First-principles data

r2SCAN on HSE06 geometries predicts that hafnium-site tungsten neighboring an oxygen-site vacancy in m-hafnium oxide (charge +1, spin 1/2, on the O site with 4 Hf at a mean 2.20 Å, about C1 symmetry, nucleus: Hf with 7 O at 2.03 to 2.26 Å, 3.55 Å from the atom with the most spin) (remark: hardly checked against measurements for such a metal; the isotropic part lacks core polarization) has a ¹⁷⁷Hf isotropic hyperfine parameter a_iso of 9.29 MHz and a dipolar ¹⁷⁷Hf hyperfine coupling constant T (A∥ = a_iso + 2T) of 0.53 MHz.